First-principles data

SiC (P63mc), interstitial C at the C core of the basal 90° Shockley partial, 4H polytype, Burgers vector 1/3⟨1-100⟩, line along ⟨11-20⟩, glide plane (0001), core structure: glide set, with the single-period reconstruction, one defect per 12.3 Å of line by r2SCAN (remark: this method missed its lab check in Si; may include the metastable core's own relaxation) → defect–dislocation binding energy for q = 0, positive for attraction 5.56 eV, defect–dislocation binding energy for q = +2, positive for attraction 4.76 eV, defect–dislocation binding energy for q = +1, positive for attraction 4.93 eV, defect–dislocation binding energy for q = -1, positive for attraction 5.96 eV